HSE06 run on InAl5As3P3 [P3m1] finished: CBM effective mass = 0.32 m_e
r2SCAN run on GeSi5 [P2/c], +3% (001) biaxial strain, out-of-plane dimension fixed finished: CBM effective mass = 0.29 m_e